First-principles data

formula	space group	case	method	result	lab value
cubic Ga1 Li6 N4 Sc1	I2_13, no. 199	(110) surface	r²SCAN	surface energy 1.38 J/m^2	-
rhombohedral C3 Hf2 Mg2 N8	R-3m, no. 166	-	r²SCAN	density ρ 5.18 g cm⁻³; decomposition energy ΔE_d (compound minus competing phases) 23 meV/atom; E_coh 6.15 eV/atom	-
tetragonal Pd1 Pt1 S2	P4_2/m, no. 84	-	HSE	formation energy per atom -0.55 eV/atom	-
tetragonal Be1 Cu1 O2	P4_2/mmc, no. 131	temperature: 300	Boltzmann equation in r²SCAN+U	average phonon linewidth-to-frequency ratio at room temperature from the Boltzmann transport equation with r2SCAN+U 0.45 %; κ_C/(κ_P + κ_C) at room temperature (r2SCAN+U phonon BTE) 0.44 %	-
monoclinic B1 H2 N1 O1	P2_1/m, no. 11	(012) surface	r²SCAN+rVV10	ionization energy 5.75 eV	-
W2MnB2	P4/mbm	-	r²SCAN, from the Fermi surface	⟨ħω_p⟩ 4.08 eV	-
cubic Ge2 In2 O7	Fd-3m, no. 227	-	HSE	calculated smallest valence-to-conduction band separation at the same k-point 3.17 eV; calculated band-gap energy (incl. SOC) 3.15 eV; density ρ 7.05 g cm⁻³; decomposition energy ΔE_d (compound minus competing phases) 30 meV/atom	Ge2 In2 O7 (C2/m): band gap 4.43 eV
hexagonal C3 Nb1 Ti2	P6_3/mmc, no. 194	-	r²SCAN	calculated energy gap 0.00 eV	-
hexagonal Al4 O9 Rh2	P6_322, no. 182	-	HSE	calculated smallest valence-to-conduction band separation at the same k-point 4.22 eV; calculated band-gap energy (incl. SOC) 4.15 eV; density ρ 5.33 g cm⁻³; decomposition energy ΔE_d (compound minus competing phases) 46 meV/atom	-
monoclinic Pb2 Se5	C2, no. 5	-	r²SCAN+rVV10	bulk elastic modulus 23 GPa	-
monoclinic In2 Li1 Na1 Te8 Zn4	Pm, no. 6	-	HSE	calculated energy gap 2.04 eV	-
trigonal Cd4 Ge2 Mg2 Se5 Te3	P3m1, no. 156	-	r²SCAN	cell volume per atom 28.6 Å³/atom	-